Simulation summary

SrMg2N2 (space group P-3m1)
functional: r2SCAN
m_e*: 0.39 mₑ